Q: What does r2SCAN meta-GGA give for GaAl3N4 (P-43m)?
A: The principal EFG component Vzz at the Ga site is 0.00 ×10²¹ V/m², the principal EFG component Vzz at the Al site is -0.42 ×10²¹ V/m², the asymmetry parameter of the electric field gradient at Al is 0.00, the absolute value of eQV_zz/h at the aluminum nucleus is 1.48 MHz, the highest NQR transition frequency for Al is 0.445 MHz and the principal EFG component Vzz at the N site is 1.81 ×10²¹ V/m².

Task: estimate the HSE06 hybrid DFT result for NaZn4P3 (R-3m).
Answer: calculated min. direct gap 1.60 eV and calculated electronic band gap Eg with SOC included 1.16 eV

Q: What does r2SCAN meta-GGA give for Y3Co2Au (P4/mmm, tetragonal)?
A: The E_f is -0.38 eV per atom.

Task: estimate the r²SCAN+rVV10 result for Y5SnSe4 (I4/m).
Answer: Im ε_inter at ħω = 3 eV 6.9 and Im ε_inter at ħω = 5 eV 6.7

Task: estimate the r2SCAN meta-GGA result for Pt2NiAl (P4/mmm) (remark: metallic, and in good metals electrons carry most of the heat).
Answer: bulk-to-shear modulus ratio 2.13, longitudinal elastic wave velocity (vl) 5.05 km s⁻¹, vt 2.71 km s⁻¹, average acoustic velocity 3.03 km s⁻¹, Debye temperature TD 378 K and κph,min 1.0 W/(m·K)

Q: What does r2SCAN meta-GGA give for Sc3Ag2Zn4 (C2/m, monoclinic)?
A: The width of the hyperbolic frequency range is 0.00 eV and the average interband contribution to Im(ε) in the 800–2500 nm range is 35.

Q: What does r2SCAN meta-GGA give for Ba3Al2 (Cmmm, orthorhombic)?
A: The Im ε_inter at ħω = 3 eV is 5.7 and the Im ε_inter at ħω = 5 eV is 3.4.

Q: What does r2SCAN meta-GGA give for Pd9Au2Sb (P4/mmm)?
A: The electron occupation of the 5p subshell per antimony atom is 3.0 and the Sb 5p-band center vs. EF (occupied states) is -4.96 eV.

Q: What does r2SCAN meta-GGA give for Sc6FeRh5 (Immm, orthorhombic)?
A: The shear modulus μ is 65.9 GPa, the modulus of elasticity is 171 GPa, the transverse contraction ratio is 0.30, the mass density is 7.13 g/cc, the bulk modulus −V(∂P/∂V) is 141 GPa and the universal elastic anisotropy index is 0.16.

Task: estimate the r2SCAN meta-GGA result for Pd7InGe2 (I4/mmm).
Answer: 11 component of the elastic stiffness tensor in Voigt notation 210 GPa, 12 component of the elastic stiffness tensor in Voigt notation 145 GPa, 13 component of the elastic stiffness tensor in Voigt notation 124 GPa, 33 component of the elastic stiffness tensor in Voigt notation 219 GPa, 44 component of the elastic stiffness tensor in Voigt notation 47.3 GPa and 66 component of the elastic stiffness tensor in Voigt notation 76.0 GPa

Q: What does r2SCAN meta-GGA give for Y2Pd2Ga (Immm)?
A: The principal EFG component Vzz at the Y site is 4.50 ×10²¹ V/m², the asymmetry parameter of the electric field gradient at Y is 0.32, the principal EFG component Vzz at the Pd site is 15.6 ×10²¹ V/m², the asymmetry parameter of the electric field gradient at Pd is 0.23, the absolute value of eQV_zz/h at the palladium nucleus is 249 MHz and the highest NQR transition frequency for Pd is 73.8 MHz.

Q: What does r²SCAN+U give for Ca2MnVO7 (Cm, monoclinic)?
A: The 11 component of the elastic stiffness tensor in Voigt notation is 131 GPa, the 12 component of the elastic stiffness tensor in Voigt notation is 56.1 GPa, the 13 component of the elastic stiffness tensor in Voigt notation is 67.3 GPa, the 22 component of the elastic stiffness tensor in Voigt notation is 103 GPa, the 23 component of the elastic stiffness tensor in Voigt notation is 68.4 GPa and the 33 component of the elastic stiffness tensor in Voigt notation is 113 GPa.

Q: What does r2SCAN meta-GGA give for Hf2NbRh (P4/mmm, tetragonal)?
A: The width of the hyperbolic frequency range is 0.00 eV and the average interband contribution to Im(ε) in the 800–2500 nm range is 50.

Task: estimate the r²SCAN+rVV10 result for Zr2AsTe2 (R-3m, rhombohedral).
Answer: Zr 4d contribution to N(EF) in states per eV per Zr atom 0.58, As 4s contribution to N(EF) in states per eV per As atom 0.008, As 4p contribution to N(EF) in states per eV per As atom 0.081, Te 5s contribution to N(EF) in states per eV per Te atom 0.007 and Te 5p contribution to N(EF) in states per eV per Te atom 0.18

Task: estimate the r2SCAN meta-GGA result for Y2Rh6Si (Fm-3m).
Answer: Im ε_inter at ħω = 3 eV 13 and Im ε_inter at ħω = 5 eV 8.2

Task: estimate the r2SCAN meta-GGA result for Y2MoMnSi2C (Cm, monoclinic).
Answer: 11 component of the elastic stiffness tensor in Voigt notation 234 GPa, 12 component of the elastic stiffness tensor in Voigt notation 81.3 GPa, 13 component of the elastic stiffness tensor in Voigt notation 56.1 GPa, 22 component of the elastic stiffness tensor in Voigt notation 160 GPa, 23 component of the elastic stiffness tensor in Voigt notation 92.6 GPa and 33 component of the elastic stiffness tensor in Voigt notation 203 GPa

Q: What does r2SCAN meta-GGA give for Zr3Cu4Al2 (C2/m, monoclinic)?
A: The (ρλ)_max (worst transport axis) is 24.5 ×10⁻¹⁶ Ω m².

Task: estimate the r²SCAN+rVV10 result for Cs2ThBr4F2 (C2/m).
Answer: electron occupation of the 5p subshell per cesium atom 6.0, VBM-referenced center of mass of the occupied Cs 5p partial DOS -6.37 eV, electron occupation of the 6d subshell per thorium atom 1.5, VBM-referenced center of mass of the occupied Th 6d partial DOS -2.48 eV, electron occupation of the 5f subshell per thorium atom 0.6 and VBM-referenced center of mass of the occupied Th 5f partial DOS -2.00 eV

Task: estimate the HSE06 hybrid DFT result for Ca3SiAs4 (Pnma, orthorhombic).
Answer: calculated Eg 1.74 eV

Task: estimate the r2SCAN meta-GGA result for CaMgAg2Al2 (P-3m1, trigonal).
Answer: Im ε_inter at ħω = 3 eV 9.8 and Im ε_inter at ħω = 5 eV 3.7

Task: estimate the r²SCAN shifted to the HSE06 gap result for Lu2CuO4 (I4/mmm, tetragonal).
Answer: long-wavelength index of refraction 2.24, ε∞ 5.01, refractive index at 589 nm 2.37, Δn (long-wavelength limit) 0.447, optical anisotropy Δn (589 nm) 0.602 and Abbe value 9.9

Task: estimate the r2SCAN meta-GGA result for NbPd4Cu (C2/m, monoclinic).
Answer: average interband contribution to Im(ε) in the 800–2500 nm range 36

Task: estimate the r2SCAN meta-GGA result for Sc4Ru2Zn (R-3m, rhombohedral).
Answer: principal EFG component Vzz at the Ru site 1.83 ×10²¹ V/m², asymmetry parameter of the electric field gradient at Ru 0.00, absolute value of eQV_zz/h at the ruthenium nucleus 20.3 MHz, highest NQR transition frequency for Ru 6.10 MHz, principal EFG component Vzz at the Zn site -0.14 ×10²¹ V/m² and asymmetry parameter of the electric field gradient at Zn 0.00

Q: What does r²SCAN shifted to the HSE06 gap give for Ni2W(CN)8 (I4/mcm, tetragonal)?
A: The ordinary-ray index of refraction at a wavelength of 589 nm is 1.83 and the nc(589 nm) is 1.85.

Q: What does r2SCAN meta-GGA give for CeIrAl (Pnma)?
A: The magnetic moment is 0.00 μB per atom.

Q: What does HSE06 hybrid DFT give for C26H42Si2 (P-1, triclinic)?
A: The calculated Eg is 3.30 eV.

Task: estimate the r2SCAN meta-GGA result for NaRh2(P2O7)2 (P-1, triclinic).
Answer: volume 11.8 Å³/atom

Q: What does r2SCAN meta-GGA give for Ba3Pd2Ge4 (C2/m, monoclinic)?
A: The average QTAIM atomic volume of Ba is 28.0 Å^3, the average QTAIM atomic volume of Pd is 26.9 Å^3 and the average QTAIM atomic volume of Ge is 26.7 Å^3.

Task: estimate the r2SCAN meta-GGA result for Au10Al2Bi (Fmmm).
Answer: unscreened free-carrier plasma energy ħω_p 5.17 eV, lowest principal unscreened plasma frequency 4.55 eV, −Re(ε)/Im(ε) at a wavelength of 633 nm 0.91, percentage of solar radiation absorbed by an opaque slab 27 %, visible transmittance T_vis at a film thickness of 10 nm 26 % and width of the hyperbolic frequency range 0.00 eV

Task: estimate the r2SCAN meta-GGA result for Ce2NpHfN6 (P21/c, monoclinic).
Answer: volume 13.7 Å³/atom

Q: What does r2SCAN meta-GGA give for Ca3InAs2N (Immm, orthorhombic)?
A: The percentage of solar radiation absorbed by an opaque slab is 67 %, the visible transmittance T_vis at a film thickness of 10 nm is 54 %, the width of the hyperbolic frequency range is 0.00 eV and the average interband contribution to Im(ε) in the 800–2500 nm range is 3.6.

Task: estimate the r2SCAN meta-GGA result for La2CoNi3As4 (P-4m2, tetragonal).
Answer: electron occupation of the 5d subshell per lanthanum atom 2.3, electron occupation of the 4f subshell per lanthanum atom 0.2, La 4f-band center vs. EF (occupied states) -1.91 eV, electron occupation of the 3d subshell per cobalt atom 7.8, Co 3d-band center vs. EF (occupied states) -2.15 eV and electron occupation of the 3d subshell per nickel atom 8.9